First-principles data

| Formula | System | Functional | Remark | NQCC C_Q for ¹⁷O [MHz] |
|---|---|---|---|---|
| amorphous InGaZnO4 | O atom (bonded to 3 In and 1 Ga at 1.87 to 2.47 Å), defect-free, quenched sample 5 | LAK on r²SCAN geometries | such values missed their lab check; a learned potential made the glass | 2.77 |